First-principles data

compound & symmetry & functional & remark & enthalpy of formation [eV atom⁻¹] \\
\hline
intermetallic SrYPt₂ & Amm2 & LDA & doubtful: it includes the strain energy of another functional's geometry & -0.94 \\